Simulation summary

Formula, Symmetry, Functional, Formation energy [eV/atom]
TmP5O14, "C2/c, #15", r²SCAN, -2.55
Ba7PtAg4, "Cm, #8", r²SCAN, -0.30